open-framework Si (Si24), substitutional Ag atom (Ag_Si) (site 1 of 3), 8.33% Ag-doped
functional: TASK
computed gap between filled and empty levels: 0.000 eV

Ga2S2Te (I41md), Ti substituting for Ga, 1 in 12
functional: PBEsol
computed gap between filled and empty levels: 0.000 eV

InAl5N3As3 (Cm), neutral As monovacancy (V_As) (site 1 of 3), simulation box of 36 atoms
functional: r2SCAN
computed gap between filled and empty levels: 0.000 eV

ZnFePO5 (P-1), Sb atom occupying a P lattice site (Sb_P), 1 out of 4
functional: HSE06
computed gap between filled and empty levels: 3.435 eV
net spin moment of the cell: 0.000 μB
largest spin moment on one atom: 4.124 μB

MgBi2O6 (P4_2/mnm), Co atom occupying a Bi lattice site (Co_Bi), 1 out of 8
functional: PBEsol+U
remark: doubtful: the moment doesn't fit the electron count, so bands are partly filled on this k-mesh
computed gap between filled and empty levels: 0.000 eV

Hg2GeSe4 (I-4), neutral interstitial Cu (Cu_i), simulation box of 35 atoms
functional: PBEsol
computed gap between filled and empty levels: 0.000 eV

MgCu2O4 (I4_1/amd), neutral Mg monovacancy (V_Mg), simulation box of 28 atoms
functional: HSE06
computed gap between filled and empty levels: 0.757 eV
net spin moment of the cell: 2 μB
largest spin moment on one atom: 0.439 μB

HfVO4 (P2/c), neutral Hf-on-V antisite, 24-atom cell
functional: SCAN0
computed gap between filled and empty levels: 3.976 eV
net spin moment of the cell: 3 μB
largest spin moment on one atom: 1.004 μB

Ba2Sn3S8 (C2/m), As atom occupying a S lattice site (As_S) (site 2 of 3), 1 out of 16
functional: LDA
computed gap between filled and empty levels: 0.000 eV

In6GaP4As3 (Cm), Ge atom occupying an As lattice site (Ge_As) (next to 4 In), 1 out of 9
functional: PBEsol
computed gap between filled and empty levels: 0.000 eV

LiCu2SbSe4 (I-42m), Pb atom occupying a Sb lattice site (Pb_Sb), 1 out of 4
functional: r2SCAN
computed gap between filled and empty levels: 0.000 eV

BiInMn2O6 (R3), Fe atom occupying a Mn lattice site (Fe_Mn) (site 1 of 2), 1 out of 8
functional: PBEsol
remark: doubtful: the moment doesn't fit the electron count, so bands are partly filled on this k-mesh
computed gap between filled and empty levels: 0.000 eV

SrWO4 (C2/c), Cd substituting for W, 1 in 4
functional: DD-r2SCANH
computed gap between filled and empty levels: 4.468 eV
net spin moment of the cell: 4 μB
largest spin moment on one atom: 0.888 μB

Ga5AlP3Sb3 (Pmm2), neutral P monovacancy (V_P) (site 2 of 3), simulation box of 24 atoms
functional: HSE06
computed gap between filled and empty levels: 0.000 eV

Si8Ge5Sn3 (P3m1), Ga atom occupying a Si lattice site (Ga_Si) (site 5 of 8), 1 out of 24
functional: r2SCAN+rVV10
computed gap between filled and empty levels: 0.000 eV

Ni3V2O8 (Cmce), Cu substituting for Ni (site 2 of 2), 1 in 6
functional: HSE06
computed gap between filled and empty levels: 2.904 eV
net spin moment of the cell: 11 μB
largest spin moment on one atom: 1.703 μB